Calculated properties

With r2SCAN+rVV10, we obtain for K2NaInBr4 [P2/m] an E_above_hull of 42 meV per atom, a cohesion energy of 3.03 eV per atom and a crystal density of 3.37 g/cm^3.

Calculations on Cr3N2 [R-3c] with r²SCAN (remark: metallic, and in good metals electrons carry most of the heat) yield a B/G ratio of 1.57, a longitudinal wave velocity of 7.37 km/s, a shear-wave speed cs of 4.32 km/s, an average speed of sound of 4.79 km/s, a Debye temperature (ΘD) of 666 K and a minimal lattice thermal conductivity (k_min) of 1.9 W/(m·K).